With r²SCAN, we obtain for a 2D sheet of ReSeTe an E_vac − E_VBM of 5.1 eV.

With MS0, we obtain for orthorhombic InYO3(100) (8.7 Å thick film) an E_vac − E_VBM of 5.9 eV.

With LDA, we obtain for Sn3Ba2O8(110) (C2/m, #12) (5.7 Å thick film) an E_vac − E_VBM of 5.2 eV.

Calculations on a film, in (110) orientation, of CdSiSb2 (around 9 Å in thickness, indices relative to the ordered structure's axes, outermost Sb exchanged for Bi) with SG4 yield an E_vac − E_VBM of 4.3 eV.

Calculations on a film, in (001) orientation, of TiRbSe2 (around 8 Å in thickness, indices relative to the ordered structure's axes, outermost Se exchanged for Te) with BLYP yield an E_vac − E_VBM of 4.0 eV.

Calculations on the (010) surface of RuBiSb (P21/c) (6.8 Å film) with r²SCAN yield an E_vac − E_VBM of 4.6 eV.

Calculations on CdPb4Te5(100) (C2/m, #12) (7.7 Å thick film) with HISS yield an E_vac − E_VBM of 5.1 eV.

Calculations on a 2D sheet of LaH2I (P-3m1, #164) (thickness 1 layer) with MS-PBEl yield an E_vac − E_VBM of 6.2 eV.

Calculations on PdGdKO3(100) (C2/m, #12) (18.8 Å thick film) with r²SCAN yield an E_vac − E_VBM of 3.4 eV.

Calculations on rhombohedral HoOF(0001) (6.3 Å thick film) with GGA-PBEsol yield an E_vac − E_VBM of 5.4 eV.

With HSE06+D3, we obtain for a 2D sheet of PdP2S6 (C2, #5) (thickness of 2 layers) an E_vac − E_VBM of 6.7 eV.

Calculations on the (110) surface of CdHgS2 (I-42d) (8.3 Å film) with r²SCAN yield an E_vac − E_VBM of 6.0 eV.